Calculated properties

The (1 1 1) facet of BeTe (F-43m, No. 216) (19.6 Å thick slab, stepped cut, 8.01 × 8.01 Å surface cell, γ = 60°, Te atom 0.83 Å below the topmost atom on one of the two faces) was studied in r2SCAN (remark: may depend on the slab's thickness), where its net Bader charge equals -1.50 e and its closest Te-Be contact equals 2.394 Å.